First-principles data

Crystal; Space group; System; Theory; Remark; Result
IGZO; R3m, #160; vanadium substituting for Ga, ordered structure, charge state +2, phonon-carrier scattering neglected, defect concentration 1×10²⁰ cm⁻³, directionally averaged; PBEsol (partly with r2SCAN force constants) + T-matrix and Boltzmann transport; "the same calculation in r2SCAN missed its lab check on dopants that give free carriers; the defect's scattering is probably a little low; the real, disordered material conducts heat much less well; probably a little high, from the phonon mesh"; "suppression of the phonon thermal conductivity at 300 K 8.8 %; excess thermal resistivity at 300 K 4.1 m K/kW"
amorphous ZrO2; -; reaction Zr-O + NH3 → Zr-NH2 + H-O of one molecule with one Zr-O bond, at one 2.02 Å bond picked for a low transition state, with the attacked Zr bonded to 6 O, and the leaving O to 3 Zr at angles of 130° and 132° to the bond, with the molecule beside it, before it reacts; r2SCAN+rVV10; "a learned potential made the glass; other bonds change too"; "Zr–O distance (attacked atom to leaving atom) 2.05 Å; Zr–N_mol distance at the attacked Zr 3.19 Å; distance of the transferred hydrogen atom from the molecule's nitrogen atom 1.03 Å; separation between the departing oxygen and the hydrogen being transferred 2.00 Å"